First-principles data

[r2SCAN+rVV10 with HSE06 band edges] trigonal Pr2O3(0001)/cubic ZnSe(111)A heterojunction (remark: 4f levels left out): VBO (Pr2O3 relative to ZnSe) = -1.67 eV, CBO (Pr2O3 relative to ZnSe) = 1.18 eV
[r2SCAN+rVV10] cubic KCl(100) on a rock-salt LiF(100) substrate: work of interfacial separation = 0.236 J m⁻², closest atomic contact across the interface = 2.57 Å, interfacial dipole = -0.247 eV
[r2SCAN+rVV10] rhombohedral Sr3P2O8(01-12) on a cubic InP(110) substrate: work of interfacial separation = 0.495 J m⁻², closest atomic contact across the interface = 2.31 Å, interfacial dipole = -1.46 eV
[r2SCAN] tetragonal NaCuTa2O6 (P42/nmc), (221) surface plane (remark: may be polar): surface energy = 1.36 J m⁻²
[r2SCAN+rVV10] anti-ThCr2Si2-type La2BiO2(101) on a tetragonal ZnGeP2(110) substrate (remark: this method failed a lab check: work of separation): work of interfacial separation = 0.986 J m⁻²
[r2SCAN+rVV10 with HSE06 band edges] body-centered tetragonal In(101) contact to corundum-type Mg4Nb2O9(0001) (remark: this method failed a lab check: a barrier's change between two metals on one substrate): Schottky barrier height for electrons = 1.89 eV, Schottky barrier height for holes = 3.36 eV
[r2SCAN+rVV10 with HSE06 band edges] cubic RbF(100)/rhombohedral RbTbS2(10-11) heterojunction (remark: 4f levels left out): VBO (RbF relative to RbTbS2) = -2.29 eV, CBO (RbF relative to RbTbS2) = 2.33 eV
[G0W0 from r2SCAN] cubic Ca2NH (Fd-3m): calculated minimum direct band gap (G0W0+SOC) = 2.91 eV, calculated offset of the smallest direct gap above the band gap in G0W0 with SOC = 0.03 eV
[r2SCAN+rVV10] hexagonal TaS2(0001) on a cubic YMg(100) substrate: work of interfacial separation = 2.91 J m⁻², closest atomic contact across the interface = 2.53 Å, contact potential difference = 3.10 eV
[r2SCAN+rVV10 with HSE06 band edges] NiSi2(111)/MoSe2 monolayer junction (remark: this method failed a lab check: a barrier's change between two contacts, against spectra): Schottky barrier height for electrons = 0.710 eV, Schottky barrier height for holes = 1.09 eV
[r2SCAN+rVV10] tetragonal LiOH(001) on a cubic ZnSe(100) substrate: work of interfacial separation = 0.376 J m⁻², closest atomic contact across the interface = 2.16 Å, interfacial dipole = -2.27 eV
[r2SCAN+rVV10 with HSE06 band edges] tetragonal BaTiO3(110)/tetragonal SnO2(110) heterojunction, fit 2: VBO (BaTiO3 relative to SnO2) = 0.476 eV, CBO (BaTiO3 relative to SnO2) = 0.908 eV